DFT results

formula, symmetry, theory, net magnetic moment μ [Bohr magnetons per atom]
Bi₄BaGeI₄, P2/m, r²SCAN+rVV10, 0.00